SnMo6Se8 (R-3) was studied in r²SCAN, where its a-axis length of the hexagonal cell equals 9.629 Å and its c-axis length of the hexagonal unit cell equals 11.944 Å.

The band of the N-H stretch of weakly hydrogen-bonded NH bonded to two Si (one mode per cell) at the reacting site after the step N-H* + MoF6 → N-MoF5* + HF on (0001) face of beta-Si3N4 carrying 6.0 NH2 sites and 6.0 NH sites per nm² (cell covering 1.5 square nanometres) was studied in rev-vdW-DF2 (remark: not checked against measurements; the product may have lower forms), where its infrared intensity I_⊥ (per cell, field perpendicular to the surface plane) equals 14 km/mol.

the gas-phase dissociation Mo(CO)4(OH2) → Mo(CO)3(OH2) + CO was studied in r2SCAN-D4//ωB97X-D3(BJ) (remark: not checked against measurements), where its bond dissociation energy at 0 K equals 1.71 eV.

A Ga atom (neighbours O at 1.81, 1.84, 1.84 and 1.91 Å; nearest metal In at 2.93 Å; 2.99 Å from the defect) at interstitial H (charge 0; as H on metal; nearest metals Zn at 1.8 Å, Zn at 2.7 Å, Ga at 3.0 Å, Ga at 3.3 Å and Ga at 3.3 Å) in amorphous InGaZnO4 was studied in HSE06 on r2SCAN geometries (remark: a learned potential made the glass; this method's Ga and In couplings were 30 to 70% too small in two measured radicals; the isotropic part lacks core polarization; this form is never the stable one in HSE06), where its a_iso for ⁶⁹Ga equals -15.2 MHz, its ⁶⁹Ga principal HFCC (smallest in magnitude) equals -14.8 MHz, its gallium-69 principal hyperfine parameter A of intermediate magnitude equals -15.3 MHz and its principal ⁶⁹Ga HFCC (largest in magnitude) equals -15.6 MHz.

A lattice Si atom given an initial recoil energy in Si (silicon) (Fd-3m, #227) (PKA coordinated by 4 Si, 144-atom supercell, 0 K, recoil direction [-0.46 -1 -0.53], 60° from the direction to a bonded neighbor, impact parameter 0.8 Å with the Si atom 4.4 Å ahead, single trajectory, PKA energy 13.1 eV) was studied in RPBE on r2SCAN geometries (remark: not checked against measurements), where its highest potential energy of any trajectory frame, referenced to the ideal crystal equals 10.15 eV.

the gas-phase reaction Hf(NMe2)3(OH) → Hf(NMe2)2(OH) + NMe2 was studied in a collision-limit estimate on PBE0-D3(BJ) (remark: not checked against measurements), where its maximum possible log10 k∞ at 200 °C, k∞ in s⁻¹ equals -21.3, its maximum possible log10 k∞ at 300 °C, k∞ in s⁻¹ equals -14.2 and its maximum possible log10 k∞ at 400 °C, k∞ in s⁻¹ equals -9.2.

Within GGA-PBEsol, C diffusing through the bulk of bcc Mo (remark: the same calculation in r2SCAN missed its lab check) is found to have a migration barrier of the interstitial C of 1.33 eV.

Within transition-state theory on optB88-vdW//r2SCAN+rVV10, the reaction HfCl4 → HfCl3* + Cl* at a full inhibitor layer of butanethiol (bound by BuSH → C4H9S* + H*; 0.7 per nm²) on SiO2 (amorphous, dried, strained exposed Si, 1.4 free OH/nm²) (1.45 nm² periodic slab, gas held at 10 Pa) (remark: not checked against measurements; from a constrained structure, not a true saddle; one patch of a glass that a learned potential made; the slab has a lower form; with estimated vibrations) is found to have a log10(k/s⁻¹) from the adsorbed state at 250 °C of 11.3.

Within r2SCAN+rVV10, O3 adsorbed on germanium (100)-(2×1) with one OH and one H on every dimer, the OH groups lined up on the same side of the row (intact molecule, surface coverage 0.78 nm^-2) (remark: not checked against measurements; at best metastable, as a reacted form is lower in r2SCAN+rVV10; a bond of the surface opens) is found to have a binding energy to the surface (negative if bound) of -1.34 eV.

A palladium-for-aluminum substitution (PdAl) in AlN (aluminum nitride) (neutral charge state, spin moment 3 μ_B, defect density 1×10²⁰ cm⁻³, orientationally averaged) was studied in r2SCAN + T-matrix and Boltzmann transport (remark: this method missed its lab check; leaves out scattering by the defect's spin or reorientation), where its k_L (T = 300 K, boundary scattering length 20 nm) equals 29.1 W/(m·K), its k_L (T = 300 K, boundary scattering length 100 nm) equals 60.3 W/(m·K) and its k_L (T = 300 K, boundary scattering length 1000 nm) equals 91.9 W/(m·K).

a near-interface Si dangling bond with two O and one Si back-bonds at SiO2 on Si(001) (model 2) (0.9 Å into the amorphous SiO2 from interface 1, total charge 0, reaction: Si• + HCl → Si-Cl + H) was studied in HSE (remark: one path at one site in one model; a route with other bond changes is lower; not checked against measurements), where its forward energy barrier equals 0.72 eV and its activation energy for the reverse reaction, E_a,r equals 0.49 eV.

wurtzite GaN containing 16.7 at.% scandium relative to total cations (biaxially strained (+3%) (0001) film, single Ga40Sc8N48 SQS, coherent polarization reversal through the layered hexagonal phase) was studied in HSE06 on r2SCAN+rVV10 geometries (remark: not checked against measurements), where its activation barrier for ferroelectric switching equals 311.8 meV per formula unit.

Within DD-PBE0, a-In-Ga-Zn-O (In:Ga:Zn = 5:1:6) containing an F_i defect (at a site where it rests at charge -1 as a fluoride ion, with F bonded to Ga at 1.98 Å, Zn at 2.10 Å, In at 2.60 Å, Fermi level at the conduction band minimum, against ½F2) (remark: a learned potential made the glass; not checked against measurements; one site in one model) is found to have a formation energy in charge state -1 of -3.18 eV.

The reaction Si-N + HF → Si-F + H-N of one molecule with one Si-N bond in a-Si4O5N2 (one representative scissile bond of 1.73 Å making angles of 131° and 131° at N, first shells: 2 O and 2 N around the attacked Si, 3 Si around the leaving N) was studied in transition-state theory on r2SCAN+rVV10 (remark: not checked against measurements; a learned potential made the glass; the highest of 2 saddles; rough, as the saddle's unstable mode wasn't resolved; the attacked bond doesn't fully break; a higher saddle may lie on the way; no tunnelling or back reaction), where its base-10 logarithm of the ZPE-inclusive rate prefactor in s⁻¹ at 900 °C equals 11.6.

Within r2SCAN ΔSCF on r2SCAN+rVV10 geometries, a C atom (bonded to H and 2 C, and to Rh of the surface; one of 2 alike) of intact adsorbed pyrrole on bare Rh(111) (coverage 1.01 per nm²) (remark: its lab check passed, but had no case like this) is found to have a C 1s core-level binding energy relative to E_F (calibrated against one experimental peak) of 284.48 eV.

An In atom (bonded to 6 O at 2.11 to 2.47 Å) in amorphous indium zinc oxide with an atomic In:Zn ratio of 1:1 (pristine structure from quench run 3) was studied in r2SCAN with semicore states (remark: such values missed their lab check, which had only other elements; a learned potential made the glass), where its indium-115 quadrupolar coupling C_Q equals 118 MHz.

Within LAK + Boltzmann transport with a constant mean free path, Y5Ge3 (P63/mcm) (r2SCAN structure) (remark: the same calculation in r2SCAN missed its lab check) is found to have an ordinary R_H (B ∥ a, B → 0, 295 K) of -10.7 ×10⁻¹⁰ m³/C, a normal Hall coefficient at 295 K in a weak magnetic field parallel to c (negative for n-type conduction) of -21.7 ×10⁻¹⁰ m³/C and an ordinary Hall coefficient R_0 in the weak-field limit at 295 K, averaged over directions (negative for electron-like carriers) of -14.4 ×10⁻¹⁰ m³/C.

Within r2SCAN+rVV10, a surface Ru atom (bonded to 9 Ru, and to Cl of the adsorbate; level with the adsorbate-free surface's top heavy atom; one of 9 alike) beside reacted PCl3 (split into P (on Ru) and 3 × Cl (on Ru)) on bare Ru(0001) (coverage 0.99 per nm²) (remark: other products may be lower) is found to have a min. Ru-Ru bond distance of 2.57 Å, a maximum bond distance r_max(Ru–Ru) of 2.73 Å and a ruthenium–chlorine bond distance to the adsorbate of 2.49 Å.

Within binary-encounter-Bethe (BEB) theory on Hartree-Fock orbitals with an ωB97M-V threshold, gaseous SiH(NH2)3 (name: triaminosilane) (remark: not checked against measurements) is found to have a 10 eV total electron ionisation (EI) cross-section of 0.0814 Å², a 12 eV total electron ionisation (EI) cross-section of 0.505 Å², a 15 eV total electron ionisation (EI) cross-section of 1.55 Å², a 20 eV total electron ionisation (EI) cross-section of 3.75 Å², a 30 eV total electron ionisation (EI) cross-section of 7.22 Å² and a 50 eV total electron ionisation (EI) cross-section of 10.2 Å².

loss of one H from SiHOC(CH3)(CHC(CH3)(O))* to form SiOC(CH3)(CHC(CH3)(O))* and H* on Si-terminated CoSi2(111) was studied in r2SCAN+rVV10//rev-vdW-DF2 (remark: the same calculation in rev-vdW-DF2 missed its lab check), where its activation barrier relative to the adsorbed reactant equals 1.12 eV.

Within DD-RSH-CAM, the silicon interstitial (Si(i)) in monoclinic hafnia (remark: a further charge may be stable; a lower state may be missing; this method missed its lab check) is found to have a highest stable charge state of 4 e and a q_min (lowest stable charge state) of 0.00 e.

the reaction 1/2 [IrCl3]2(g) + 1/2 SiH4(g) → Ir(s) + 1/2 SiHCl3(g) + 3/2 HCl(g) was studied in RPBE//rev-vdW-DF2 (remark: this method missed its lab check, putting depositions too far uphill), where its ΔE_rxn (electronic) equals -2.89 eV, its reaction Gibbs energy at 200 °C with all gaseous species at partial pressures of 1 bar equals -3.51 eV, its reaction Gibbs energy at 300 °C with all gaseous species at partial pressures of 1 bar equals -3.64 eV and its reaction Gibbs energy at 400 °C with all gaseous species at partial pressures of 1 bar equals -3.76 eV.

One F atom captured by the Al monovacancy in RuAl (ruthenium aluminide) (Pm-3m, #221) (F coordinated by 2 Al and 2 Ru, one Ru displaced from its lattice site onto the Al sublattice) was studied in r²SCAN (remark: rough, from a coarse k-mesh), where its relaxation volume equals 3.3 Å³.

the Ia-3 phase of In2O3 in which molybdenum substitutes for 6.25% of the indium atoms (1.9×10²¹ dopants per cm³) (ordered neutral dopants, site CN = 6 (O neighbors), undoped-host lattice (r2SCAN), site sym. -3, w/o SOC) was studied in LAK on r2SCAN geometries (remark: not checked against measurements; another form is close in energy, and other methods may prefer it; dopant states pin the Fermi level, so the carrier count is an estimate), where its CBM weight on Mo equals 11 % and its conduction band edge spin splitting (minority minus majority) equals 0.122 eV.